Bi vacancy in LiAgBi2S4 in P2/m (site 1e at 0.5 0.5 0) was studied in r2SCAN with HSE06 band edges, where its E(0/-) - E_VBM equals 0.00 eV, its E_CBM - E(0/-) equals 1.19 eV, its E(-/2-) - E_VBM equals 0.00 eV, its E_CBM - E(-/2-) equals 1.18 eV, its E(2-/3-) - E_VBM equals 0.01 eV and its E_CBM - E(2-/3-) equals 1.18 eV.
A molybdenum vacancy in Ag6Mo10O33 in P-1, No. 2 (site 2i at 0.18 -0.0 0.68) was studied in HSE (remark: further charges may be stable), where its E(3-/4-) - E_VBM equals 2.64 eV, its E_CBM - E(3-/4-) equals 0.48 eV, its E(4-/6-) - E_VBM equals 2.80 eV and its E_CBM - E(4-/6-) equals 0.32 eV.
N on O's site in SI2O6 in C2/c (site 8f at 0.22 0.49 0.14, in equilibrium with the phases into which the crystal would decompose) was studied in r2SCAN+rVV10 with HSE06 band edges, where its defect formation energy at the valence band maximum (q = +1) equals 3.33 eV, its defect formation energy at the valence band maximum (q = 0) equals 4.04 eV and its defect formation energy at the valence band maximum (q = -1) equals 5.43 eV.
Within r2SCAN+rVV10, a (1 0 0)-oriented surface of cesium sodium yttrium chloride in Fm-3m, No. 225 (terminated by half a layer of Cs2Cl2, with NaYCl4 beneath, from the bulk band edges) is found to have a valence band maximum below the vacuum level of 6.47 eV.
Selenium-site arsenic in γ-indium monoselenide (site 3a at 0 0 0.28) was studied in r2SCAN+rVV10 with HSE06 band edges, where its E(0/-) - E_VBM equals 0.04 eV and its E_CBM - E(0/-) equals 1.10 eV.
Antimony on the arsenic site in Ca6Sb2AsP in P21/c, No. 14 was studied in r2SCAN+rVV10 with HSE06 band edges, where its number of unpaired electrons (q = +1) equals 1 and its number of unpaired electrons (q = 0) equals 0.00.
Within r²SCAN, a (1 0 0)-oriented surface of ScPdSi in Pnma, No. 62 (Sc-terminated, with Pd beneath) is found to have a vacuum work function of 2.74 eV.
Gallium-site magnesium in ordered In0.5Ga1.5O3 in P-1, No. 2 (site 2i at 0.42 0.69 0.82) was studied in r2SCAN with HSE06 band edges, where its emission linewidth at room temperature for electron capture by the 0 charge state equals 0.63 eV.